Calculated properties

- the reaction SiH4* → SiH3* + H* on Si-terminated TaSi2(10-12) precovered with 17.7 Ta per nm², 1.53 nm² cell: optB88-vdW//rev-vdW-DF2 (remark: the same calculation in rev-vdW-DF2 missed its lab check on clean surfaces' barriers; the layer has a lower arrangement that the search missed; the clean surface's value is doubtful) transition-state energy relative to that on the clean surface, both referenced to the gas phase -1.90 eV
- a-HfAl₂O₅, one N2 molecule, at the minimum-energy site of one simulation cell, centre 0.67 Å from the closest atom of the guest-free glass, closest contact N···Al = 2.02 Å: rev-vdW-DF2 on r2SCAN+rVV10 geometries (remark: not checked against measurements; a learned potential made the glass; bonds of the glass change; for the intact gas, which may also react with the glass) binding energy of the dissolved species in the host (free gas as zero, negative if bound) 0.90 eV
- lone Ir adatom on stepped Mg(0001) at the B step (triangular microfacet): r2SCAN+rVV10 (remark: this method missed its lab check on metal adatoms; one such structure, met by chance) free-atom-referenced adsorption energy once the atom has entered or restructured the surface -7.938 eV
- periclase (MgO), complex of Mg-site Ga and Mg-site Sc, energetically preferred configuration in each charge state: HSE06 (remark: the supercell may bias an open shell's anisotropy; a charge isn't stable at this strain; not checked against measurements) (0/-1) transition level above the valence band maximum under +2% biaxial (001) in-plane strain, for the lowest-energy orientation 6.240 eV
- 3C-SiC, Si-site Ag, total magnetic moment 3 μB for q = 0 and 2 μB for q = -1: DD-r2SCAN (remark: the spin is unsure; such values missed their lab check) luminescence band width at 0 K for capture of an electron by the defect with charge 0 0.33 eV, spectral width of the emission at T = 0 K (h⁺ capture, initial q = -1) 0.33 eV
- mono-F-terminated Ge(111), one F per top-layer Ge, etch step (*Ge)3GeF + HCl(g) → (*Ge)2GeClF + *GeH (HCl breaking the Ge-Ge back bond), in-plane supercell area: 1.25 nm2: HSE06-D3(BJ)//r2SCAN+rVV10 (remark: r2SCAN+rVV10 missed its lab check on barriers) activation barrier relative to the adsorbed state 1.65 eV, transition-state energy relative to the separated reactants 1.53 eV, reverse reaction barrier 1.19 eV, overall activation barrier (maximum energy increase from any state to a subsequent one) 1.65 eV
- m-HfO₂, Hf-site Rh, charge 0, spin 1/2, about C1 symmetry, nucleus: O with 3 Hf at 2.15 to 2.30 Å and 1 Rh at 2.17 Å, 2.17 Å from the atom with the most spin: r2SCAN on HSE06 geometries (remark: in a test radical the isotropic part was over 25% off the all-electron value) ¹⁷O hyperfine coupling (Axx + Ayy + Azz)/3 -7.22 MHz, uniaxial hyperfine constant b of the oxygen-17 nucleus (A∥ = a + 2b) -2.65 MHz
- monoclinic ZrO2 (P21/c), Sc on Zr's site, in its lowest form at each charge: HSE06 (remark: not checked against measurements) defect relaxation volume in charge state -1 at EF = E_VBM -0.2 Å³, relaxation volume (charge state -1, electron reservoir at the CBM) 0.4 Å³, gradient of formation energy against tensile biaxial strain, (001) plane, charge -1, p-type limit (EF at VBM) -37 meV/%, linear coefficient of E_f(ε) for uniaxial stress in the [100] direction, ε > 0 in tension, charge state -1, εF at the VBM -36 meV/%
- zinc-blende Si₀.₅Ge₀.₅ (F4̄3m), complex of Si-site B and an O interstitial defect, an ordered alloy, charge -1, C1 but nearly Cs symmetry, local vibrational mode: the highest of 6, mainly a stretch of Si-O: PBEsol at r2SCAN's lattice (remark: the structure may be metastable in r2SCAN) ω_harm (64-site cell, 1 k-point) 974 1/cm
- amorphous indium titanium oxide (In:Ti = 5:1 in atomic ratio) with interstitial hydrogen, +1 charge, hydroxyl H on an O linked to Ti at 2.16 Å and In at 2.20, 2.30 Å, next O at 1.65 Å from H: r²SCAN (remark: a learned potential made the glass; this method's wavenumbers just missed their lab check) O-H stretching mode frequency (harmonic) 2916 1/cm, r(O–H) 1.005 angstrom, Bader charge on H 0.62 e
- reaction NiCp(NO)* → Ni(cyclo[CCHCHCHCH])(NO)* + H* on Si-terminated NiSi2(111) precovered with 2.6 N(CH3)2 per nm², periodic surface cell of 1.15 square nanometres: RPBE//rev-vdW-DF2 (remark: the barrier may be too low, as DFT didn't follow the whole path; it binds differently on the clean surface) transition-state energy relative to that on the clean surface, both referenced to the gas phase 1.26 eV
- amorphous In-Zn-O with In:Zn = 5:1, In atom (neighbours O at 2.09, 2.14, 2.19 and 2.30 Å; H at 1.75 Å; nearest metal Zn at 3.22 Å; 1.75 Å from the defect) at an O vacancy holding two H (charge 0; as two H on metals; the missing O was bonded to 3 In; nearest metals In at 2.0 Å, In at 2.3 Å, In at 2.5 Å, Zn at 2.9 Å and In at 3.4 Å): r²SCAN (remark: not checked against measurements; a learned potential made the glass; with the core hole its sign may differ) initial-state In 1s core-level binding energy shift relative to the In average in the defect-free film 0.30 eV, initial-state In 1s core-level shift (CLS) from the same atom's binding energy in the pristine structure 0.24 eV
- gaseous BMe2Ph, name: dimethyl(phenyl)borane: binary-encounter-Bethe (BEB) theory on Hartree-Fock orbitals with an ωB97M-V threshold (remark: not checked against measurements) total ionization cross section at an incident electron energy of 70 eV 20.1 Å², total ionization cross section at an incident electron energy of 100 eV 19.5 Å², total ionization cross section at an incident electron energy of 200 eV 15.4 Å², total ionization cross section at an incident electron energy of 500 eV 8.97 Å², total ionization cross section at an incident electron energy of 1000 eV 5.43 Å²
- O_i near the SiO₂/GaN interfaces (polar faces of GaN), 3.0 Å into the GaN from interface 1, the Ga face, (0001), of GaN against SiO2, bonded to 4 Ga at charge +2, bonded to 3 Ga + 1 N at charge 0: HSE06 (remark: one site in one model; includes a wider rearrangement of the stack; the defect moves or rebonds away from this site; this method missed its lab check) vertical charge transition level above the GaN VBM (charge +2 → +1) 2.26 eV, structural relaxation energy after vertical charging, q = +2 to q = +1 0.89 eV, vertical charge transition level above the GaN VBM (charge +1 → +2) 0.53 eV, structural relaxation energy after vertical charging, q = +1 to q = +2 0.85 eV, ΔQ between the relaxed geometries of charge states +2 and +1 2.4 amu^½ Å
- the reaction MoOBr* → MoBr* + O* on Si-terminated Mo5Si3(110): rev-vdW-DF2 (remark: this method missed its lab check; the saddle has no imaginary mode on a rigid slab) energy barrier for the surface reaction from the adsorbed initial state 0.38 eV
- NbSi2 (P6222), O trapped at a vacancy of Nb, O next to 3 Si: RPBE on rescaled r2SCAN geometries (remark: not checked against measurements) ZPE-uncorrected E_bind(O_i–vacancy) with attraction taken as positive 1.59 eV, energy released when the vacancy captures an interstitial O atom (positive if exothermic, with r²SCAN zero-point correction) 1.60 eV